Nd₂FeCo₁₇Si₈ in Fmmm | r2SCAN (remark: 4f moments left out) | largest atomic magnetic moment: 2.64 Bohr magnetons | magnetisation μ0M: 0.77 T | magnitude of the spin polarisation P at the Fermi energy: 53 % | ferromagnetic stabilization energy relative to the lowest competing magnetic order: 8 meV per magnetic atom
Fe₂Co₅Ga in Pbam | r2SCAN | largest atomic magnetic moment: 2.99 Bohr magnetons | magnetisation μ0M: 1.80 T | magnitude of the spin polarisation P at the Fermi energy: 51 % | ferromagnetic stabilization energy relative to the lowest competing magnetic order: 156 meV per magnetic atom
Al₇W₈TcO₃₂ in Cm | r2SCAN+U (remark: the magnetic order is undecided) | largest atomic magnetic moment: 1.53 Bohr magnetons | magnetisation μ0M: 0.05 T | ferromagnetic stabilization energy relative to the lowest competing magnetic order: 0.0 meV per magnetic atom
V2Cu in P21/m | r2SCAN | largest atomic magnetic moment: 1.02 Bohr magnetons | magnetisation μ0M: 0.00 T | magnitude of the spin polarisation P at the Fermi energy: 0.00 % | ferromagnetic stabilization energy relative to the lowest competing magnetic order: -38 meV per magnetic atom
Sr₁₆Ge₁₅RuO₄₈ in Fm3̄m | r2SCANh (remark: the magnetic order is undecided) | largest atomic magnetic moment: 1.13 Bohr magnetons | magnetisation μ0M: 0.03 T
ScF in R-3m | r2SCAN | largest atomic magnetic moment: 0.52 Bohr magnetons | magnetisation μ0M: 0.00 T | magnitude of the spin polarisation P at the Fermi energy: 0.00 % | ferromagnetic stabilization energy relative to the lowest competing magnetic order: -5.2 meV per magnetic atom
Ca2CoMoO6 in P21/c | r2SCAN+U | largest atomic magnetic moment: 2.60 Bohr magnetons | magnetisation μ0M: 0.00 T | ferromagnetic stabilization energy relative to the lowest competing magnetic order: -11 meV per magnetic atom
ZnNi7Al16O32 in Cm | r2SCAN+U | largest atomic magnetic moment: 1.67 Bohr magnetons | magnetisation μ0M: 0.04 T | ferromagnetic stabilization energy relative to the lowest competing magnetic order: -2 meV per magnetic atom